First-principles data

BEEF-vdW gives a neutral La vacancy (V_La) in rhombohedral La3Y3ScSe8 [R-3m, no. 166] (30-atom simulation cell) a DOS near E_F (about ±0.4 eV) of 0.512 states/eV per atom.
HISS gives PdAu2Sn3 [R-3c] a DOS near E_F (about ±0.4 eV) of 0.285 states/eV per atom.
DFT-r2SCAN predicts that Fe substituting for In in InTe [Fm-3m] (1 in 16) (remark: doubtful: the run may have ended in a false, metastable or unconverged electronic or spin state) has a DOS near E_F (about ±0.4 eV) of 0.454 states/eV per atom, a spin polarization near the Fermi level of -13.21 %, a total spin moment m_s of the cell of 3.146 μB and a highest spin moment of any atom of 3.407 μB.
HSEsol predicts that the neutral H interstitial (H_i) in rhombohedral Sc4Pt3Ag [R-3m, no. 166] (32-atom simulation cell) has a DOS near E_F (about ±0.4 eV) of 0.465 states/eV per atom.
N12 gives In substituting for Ti (In_Ti) in MoSi2-type Ti2Pd [I4/mmm, no. 139] (1 of 18 replaced) a DOS near E_F (about ±0.4 eV) of 0.924 states/eV per atom.
vdW-DF2 gives W substituting for Si (W_Si) (next to 6 Co and 3 Ti) in trigonal TiCoSi [P31m, no. 157] (1 of 9 replaced) a DOS near E_F (about ±0.4 eV) of 0.942 states/eV per atom.
DFT-HSE06 predicts that Mg substituting for Na (Mg_Na) (site 1 of 2) in MgZn2-type Na2Ba (1 of 24 replaced) has a DOS near E_F (about ±0.4 eV) of 0.703 states/eV per atom.
DFT (LDA) gives the neutral B interstitial (B_i) in orthorhombic Ti3MoSi4 [Cmc2_1, no. 36] (32-atom simulation cell) a DOS near E_F (about ±0.4 eV) of 0.579 states/eV per atom.
r2SCAN+rVV10 gives tetragonal Ni8Ge [I4/mmm, no. 139] a DOS near E_F (about ±0.4 eV) of 1.036 states/eV per atom and a highest spin moment of any atom of 0.590 μB.
LAK gives P substituting for Te in PtSeTe [P21/m] (25% P) (remark: doubtful: it relaxed to a cell whose proportions differ from the given one's by over 8%) a DOS near E_F (about ±0.4 eV) of 0.229 states/eV per atom.
optB88-vdW predicts that Rh substituting for Bi in rhombohedral Bi [R-3m] (1 in 32) (remark: doubtful) has a DOS near E_F (about ±0.4 eV) of 0.291 states/eV per atom.
DFT (LDA) gives Al substituting for Si (site 1 of 2) in Ca3Ni4Si4N3 [I4/mmm] (12.5% Al) a DOS near E_F (about ±0.4 eV) of 0.269 states/eV per atom.